Calculated properties

Crystal	Symmetry	Case	Functional	Remark	Result
strontium hafnium phosphide (SrHfP2)	No. 166	-	LAK	doubtful: it includes the strain energy of another functional's geometry	formation enthalpy -1.3 eV atom⁻¹
ordered Mg0.5Zn0.5Se	No. 8	-	PBEsol	-	directionally averaged hole effective mass (harmonic mean) 0.379 m0
PdAu2CdZn4 intermetallic	No. 166	-	PET-OMat-S (machine-learned potential)	-	lowest optical phonon frequency at Γ (imaginary shown as negative) 17.82 cm⁻¹
PbSi3C2Ge2	Cmm2	-2% uniaxial strain along [001]	PBE	-	cell volume per atom 17 Å3/atom